Simulation summary

[PBEsol] monoclinic K4Ag3AuZr2S8 (space group No. 5): mean atomic volume = 25.3 Å³/atom